Compound & Space group & Functional & Remark & Energy of mixing from LiNbO3 and LiTaO3 in the P4mm structure [meV/atom] \\
\hline
NbTaLi2O6 & I4mm, no. 107 & SevenNet-0 (machine-learned potential) & doubtful: the cell and its end members may not have kept one structure & 2.144 \\